Calculated properties

At the r²SCAN level, LiNiGaCl6 in P-31c (remark: not the ground state) shows a conduction-band effective mass of 1.60 m_0.

At the DFT-LDA level, Al2B4N3As3 in P3m1 shows a density of states within about 0.4 eV of the Fermi energy of 0.284 states/eV per atom.

According to MACE-MPA-0 (machine-learned potential), SmLaSb2Te2 in P4mm has a volume per atom of 30.6 A^3/atom.

According to GGA-PBE, GaAlP2 in P3m1 (uniaxially strained by +1.6% along [0001], zero transverse strain) has a hole conductivity effective mass (directional harmonic mean) of 0.301 m_0.